TiTaO₄ in No. 115 / SevenNet-l3i5 (machine-learned potential) / average volume per atom 10.5 A^3/atom
RuCoNi2Ge4 in Pm, -1.5% biaxial strain in the (001) plane / MACE-MPA-0 (machine-learned potential) / average volume per atom 13.8 A^3/atom
Hg₂STe in No. 115, +0.5% uniaxial strain parallel to [001] / PBEsol / average volume per atom 29.9 A^3/atom
ReMoO6, sheet, on the lattice of WMoO6 / LDA / average nearest-neighbour interatomic distance 1.796 Å / thickness d from the bottommost to the topmost atom 6.193 Å / ⟨d_NN⟩ (Re site, 5-fold coordination) 1.855 Å